Calculated properties

formula	space group	case	method	calculated band gap [eV]
(010)-oriented CaBi2O4 surface	Fdd2	film thickness 14.9 Å	GGA-PBEsol	1.98
(10-10)-oriented HfPdAs surface	P-62m	film thickness 11.5 Å	r2SCAN+SOC	0.00
VHf3NbC5	-	(010)-oriented film, ~9 Å thick, indexed on the ordered crystal's axes, outermost Nb replaced by W	GGA-PBEsol	0.00
CoNiGe	-	(10-10)-oriented film, ~11 Å thick, indexed on the ordered crystal's axes, outermost Co replaced by Ir	GGA-PBEsol	0.00
Sr4NiPd3Se8	C2/m	-	GW (G0W0@r2SCAN)	0.55
(10-11)-oriented Pd2NiSn4 surface	R-3m	film thickness 10.8 Å	HSE06	0.00
(11-20)-oriented Sn2Ge3Se2Te3 surface	R3m	film thickness 8.3 Å	SCAN	0.76
Zn3S2Se	Cmc21	-	r²SCAN	2.34